Computed values

With BEEF-vdW, we obtain for silicon at the aluminum position (Si_Al) (site 4 of 5) in Al5GaP5As (P3m1, #156) (site fraction 1/20) a calculated largest energy gap near the Fermi level of 1.070 eV and a calculated occupied-unoccupied gap of 0.000 eV.
Calculations on Si20C19Br (P3m1, #156) with B1WC yield a calculated largest energy gap near the Fermi level of 0.474 eV and a calculated occupied-unoccupied gap of 0.000 eV.
Calculations on a free-standing 2D crystal of PbInClI2 with sX-LDA yield a calculated largest energy gap near the Fermi level of 2.417 eV and a calculated occupied-unoccupied gap of 2.417 eV.
With DFT-HSE06, we obtain for hydrogen at the oxygen position (H_O) (3-fold site) in a sheet of PdSeO3 (palladium selenite) (site fraction 1/18) (remark: doubtful: it relaxed to a cell whose proportions differ from the given one's by over 8%) a calculated largest energy gap near the Fermi level of 1.407 eV, a calculated occupied-unoccupied gap of 1.407 eV, a total magnetization of the cell of 1 μ_B and a largest single-site spin moment (m_max) of 0.362 μ_B.
Calculations on Hg3Cd5Te8 (Cm, #8) with DFT-r2SCAN yield a calculated largest energy gap near the Fermi level of 0.354 eV and a calculated occupied-unoccupied gap of 0.354 eV.
Calculations on selenium at the nickel position (Se_Ni) in Ni2GeO4 (nickel germanate) (Fd-3m, #227) (12.5% Se doping) with DFT-r2SCAN yield a calculated largest energy gap near the Fermi level of 0.934 eV and a calculated occupied-unoccupied gap of 0.934 eV.
With r²SCAN+rVV10, we obtain for Si substituting for Al (site 2 of 5) in Ga3Al5As8 (Pm) (1 in 10) a calculated largest energy gap near the Fermi level of 1.392 eV and a calculated occupied-unoccupied gap of 0.000 eV.
Calculations on AlSi6CGe6 (P1, #1) (far configuration) with DFT-r2SCAN yield a calculated largest energy gap near the Fermi level of 0.499 eV and a calculated occupied-unoccupied gap of 0.000 eV.